Computed values

C in place of Si at the WSi2(110) (tetragonal) / TaN(0001) (WC-type, Ta-terminated) coincidence interface (one solute atom per 0.71 nm², with TaN strained 3.1% and 2.3% to fit a 4:9 surface-cell match at 0.2° rotation) was studied in RPBE (remark: not checked against measurements; an idealized interface, with no sites tried inside the TaN; the solute relaxes over 1 Å off that site), where its segregation energy from a substitutional site in bulk WSi2 (negative if bound) (most stable site) equals -2.39 eV. Within r²SCAN, Al on the Si site at the (114)[1-10] symmetric tilt grain boundary in C11b WSi2 (solute on the Si site 0.2 Å away from the interface plane, boundary area of 0.82 nm² per solute atom) (remark: not checked against measurements) is found to have a segregation energy from a substitutional site in bulk WSi2 (negative if bound) of 0.16 eV.